DFT results

Calculations on H$_{i}^{×}$ in ZrRh$_8$Sb$_2$ in Immm (33-atom supercell, referenced to the pure elements) with DFT-PBEsol yield a formation energy of -0.66 eV.
With DFT-HSE06, we obtain for Na$_2$AgPO$_4$ in I-42m a calculated smallest direct gap of 4.437 eV.
With AM05, we obtain for the Mg$_3$CuAl$_3$Ge$_2$(10-10) surface in P-62m (film 5.8 angstroms in thickness) (remark: doubtful) a work function of 3.84 eV.
With DFT-PBEsol, we obtain for a (110)-oriented film of Ca$_2$Pd$_2$In$_3$ (thickness t ≈ 8 Å (ordered-cell indices), Ba substitution at the outermost Ca sites) a calculated band gap of 0.00 eV.
With PET-OMat-S (machine-learned potential), we obtain for TaAlN2 in P3m1 (remark: without LO-TO splitting) a highest zone-center phonon of 889 cm-1.
Calculations on Ge$_{Sb}$ in Y$_4$As$_3$Sb in Cmmm (substituted fraction x = 1/4) with mBEEF (remark: doubtful: it includes the strain energy of another functional's geometry) yield a substitution energy of 1.12 eV.
Calculations on F$_{O}$ (site 6 of 12) in gamma-copper molybdate (substituted fraction x = 1/24) with DFT-PBEsol (remark: doubtful) yield a substitution energy of -1.12 eV.
With DFT-HSE06, we obtain for the Mn$_2$CuAs$_2$O$_8$(001) surface in P-1 (film 18.5 angstroms in thickness) a largest spin moment on one atom of 4.355 μB.
Calculations on In$_6$Ga$_6$PN$_9$As$_2$ in P3m1 (large pair separation) with DFT-PBEsol yield an interaction energy of the pair (negative for attraction) of 0.384 eV.
With DFT (LDA), we obtain for Sn$_{Ga}$ in LiZn$_2$GaSe$_4$ in I-42m (substituted fraction x = 1/4) (remark: doubtful) a net spin moment of the cell of 0.000 μB and a largest spin moment on one atom of 0.000 μB.
With BEEF-vdW, we obtain for the RuNi$_4$(010) surface in Immm (film 7.1 angstroms in thickness) a work function of 5.18 eV.
With r2SCAN+SOC, we obtain for the Ca$_2$Pd$_2$Ge(100) surface in C2/c (film 9.4 angstroms in thickness) (remark: doubtful: it includes the strain energy of another functional's geometry) a surface energy of 0.93 J/m2.